First-principles data

When the reaction [Cu(H₂O)₄]⁺ ⇌ [Cu(OH)(H₂O)] + 2 H₂O + H⁺ in aqueous solution is calculated with LC-ωPBE-D3(BJ)/SMD//B3LYP-D4 with no outer waters and a literature proton hydration energy (remark: the same calculation in ωB97M-V/SMD missed its lab check; the method's mean absolute error on like measurements is 4.1 log units), the pKa at 25 °C is 6.9.

We ran r²SCAN-D4/SMD//B3LYP-D4 with 12 explicit outer waters on the aqueous equilibrium [Sn(OH)4(H2O)2] ⇌ [Sn(OH)5(H2O)]⁻ + H⁺ (remark: the same calculation in ωB97M-V/SMD missed its lab check; the method's mean absolute error on like measurements is 2.6 log units) and found that its pKa at 25 °C is 4.9.